{"formula": "La3PTe2", "sg": "Immm, #71", "xc": "r²SCAN+rVV10", "La-5d N(EF) per eV per La atom": 0.72, "La-4f N(EF) per eV per La atom": 0.12, "P-3p N(EF) per eV per P atom": 0.058, "Te-5s N(EF) per eV per Te atom": 0.003, "Te-5p N(EF) per eV per Te atom": 0.062}
{"formula": "LaCu2Zn", "sg": "P63/mmc", "xc": "r²SCAN", "La-5d N(EF) per eV per La atom": 1.38, "La-4f N(EF) per eV per La atom": 0.12, "Cu-3d N(EF) per eV per Cu atom": 0.092, "Zn-3d N(EF) per eV per Zn atom": 0.011}
{"formula": "ordered Ba0.25Ca0.75Al2", "sg": "R3m, #160", "xc": "r²SCAN", "Ba-5d N(EF) per eV per Ba atom": 0.51, "Ca-3d N(EF) per eV per Ca atom": 0.41, "Al-3p N(EF) per eV per Al atom": 0.38}
{"formula": "TaNiRhCu", "sg": "I-4m2", "xc": "r²SCAN", "Ta-5d N(EF) per eV per Ta atom": 0.59, "Ni-3d N(EF) per eV per Ni atom": 0.36, "Rh-4d N(EF) per eV per Rh atom": 0.33, "Cu-3d N(EF) per eV per Cu atom": 0.13}
{"formula": "CrMo3Hf2", "sg": "R-3m, #166", "xc": "r²SCAN", "Hf-5d N(EF) per eV per Hf atom": 0.46, "Mo-4d N(EF) per eV per Mo atom": 0.46, "Cr-3d N(EF) per eV per Cr atom": 0.69}
{"formula": "AlNb3C", "sg": "Cmcm, #63", "xc": "r²SCAN", "Nb-4d N(EF) per eV per Nb atom": 0.59, "Al-3p N(EF) per eV per Al atom": 0.099, "C-2p N(EF) per eV per C atom": 0.066}
{"formula": "InCuZr2", "sg": "P4/mmm, #123", "xc": "r²SCAN", "Zr-4d N(EF) per eV per Zr atom": 0.94, "Cu-3d N(EF) per eV per Cu atom": 0.11, "In-5s N(EF) per eV per In atom": 0.008, "In-5p N(EF) per eV per In atom": 0.13}
{"formula": "AgMg6La", "sg": "R-3m, #166", "xc": "r²SCAN", "La-5d N(EF) per eV per La atom": 1.75, "La-4f N(EF) per eV per La atom": 0.069, "Ag-4d N(EF) per eV per Ag atom": 0.022}
{"formula": "CoTaSi", "sg": "Pnma, #62", "xc": "r²SCAN", "Ta-5d N(EF) per eV per Ta atom": 0.24, "Co-3d N(EF) per eV per Co atom": 0.36, "Si-3p N(EF) per eV per Si atom": 0.033}
{"formula": "AuCaSi", "sg": "Pnma, #62", "xc": "r²SCAN", "Ca-3d N(EF) per eV per Ca atom": 0.33, "Au-5d N(EF) per eV per Au atom": 0.13, "Si-3p N(EF) per eV per Si atom": 0.58}
{"formula": "AuCuSr2As2", "sg": "P-6m2, #187", "xc": "r²SCAN", "Sr-4d N(EF) per eV per Sr atom": 0.017, "Cu-3d N(EF) per eV per Cu atom": 0.003, "Au-5d N(EF) per eV per Au atom": 0.013, "As-4s N(EF) per eV per As atom": 0.00, "As-4p N(EF) per eV per As atom": 0.025}
{"formula": "Ga2Sr4Si5", "sg": "P2/m, #10", "xc": "r²SCAN", "Sr-4d N(EF) per eV per Sr atom": 0.31, "Ga-4s N(EF) per eV per Ga atom": 0.015, "Ga-4p N(EF) per eV per Ga atom": 0.24, "Si-3p N(EF) per eV per Si atom": 0.29}
{"formula": "GaAgCa4", "sg": "P4/mmm, #123", "xc": "r²SCAN", "Ca-3d N(EF) per eV per Ca atom": 0.71, "Ag-4d N(EF) per eV per Ag atom": 0.038, "Ga-4s N(EF) per eV per Ga atom": 0.031, "Ga-4p N(EF) per eV per Ga atom": 0.66}
{"formula": "HfZrAu6", "sg": "Pmm2", "xc": "r²SCAN", "Hf-5d N(EF) per eV per Hf atom": 0.97, "Zr-4d N(EF) per eV per Zr atom": 1.16, "Au-5d N(EF) per eV per Au atom": 0.088}
{"formula": "In5Rh6Nb", "sg": "Cmmm, #65", "xc": "r²SCAN", "Nb-4d N(EF) per eV per Nb atom": 0.66, "Rh-4d N(EF) per eV per Rh atom": 0.43, "In-5s N(EF) per eV per In atom": 0.024, "In-5p N(EF) per eV per In atom": 0.19}
{"formula": "AlTb2Ge3", "sg": "Pnma, #62", "xc": "r²SCAN", "Tb-5d N(EF) per eV per Tb atom": 0.55, "Al-3p N(EF) per eV per Al atom": 0.14, "Ge-4s N(EF) per eV per Ge atom": 0.026, "Ge-4p N(EF) per eV per Ge atom": 0.23}
{"formula": "TiNb6Mo2", "sg": "C2/m", "xc": "r²SCAN", "Ti-3d N(EF) per eV per Ti atom": 1.09, "Nb-4d N(EF) per eV per Nb atom": 1.00, "Mo-4d N(EF) per eV per Mo atom": 0.81}
{"formula": "Pd3NiP2", "sg": "Ibam, #72", "xc": "r²SCAN", "Ni-3d N(EF) per eV per Ni atom": 0.64, "Pd-4d N(EF) per eV per Pd atom": 0.33, "P-3p N(EF) per eV per P atom": 0.51}
{"formula": "Zr2PdZn", "sg": "P4/mmm", "xc": "r²SCAN", "Zr-4d N(EF) per eV per Zr atom": 1.16, "Pd-4d N(EF) per eV per Pd atom": 0.37, "Zn-3d N(EF) per eV per Zn atom": 0.012}
{"formula": "ZnCu3Sr2As4", "sg": "P-4m2, #115", "xc": "r²SCAN", "Sr-4d N(EF) per eV per Sr atom": 0.068, "Cu-3d N(EF) per eV per Cu atom": 0.085, "Zn-3d N(EF) per eV per Zn atom": 0.003, "As-4s N(EF) per eV per As atom": 0.021, "As-4p N(EF) per eV per As atom": 0.20}
{"formula": "Ir2MnMg", "sg": "P4/mmm, #123", "xc": "r²SCAN", "Mn-3d N(EF) per eV per Mn atom": 0.61, "Ir-5d N(EF) per eV per Ir atom": 0.71}
{"formula": "La2RuZn3", "sg": "R-3m", "xc": "r²SCAN", "La-5d N(EF) per eV per La atom": 1.09, "La-4f N(EF) per eV per La atom": 0.15, "Ru-4d N(EF) per eV per Ru atom": 0.93, "Zn-3d N(EF) per eV per Zn atom": 0.017}
{"formula": "PdNbTi", "sg": "P4/nmm, #129", "xc": "r²SCAN", "Ti-3d N(EF) per eV per Ti atom": 1.22, "Nb-4d N(EF) per eV per Nb atom": 0.83, "Pd-4d N(EF) per eV per Pd atom": 0.19}
{"formula": "Ag2BaCl6", "sg": "Immm, #71", "xc": "r²SCAN+rVV10", "Ag-4d N(EF) per eV per Ag atom": 0.50, "Ba-5d N(EF) per eV per Ba atom": 0.023, "Cl-3p N(EF) per eV per Cl atom": 0.31}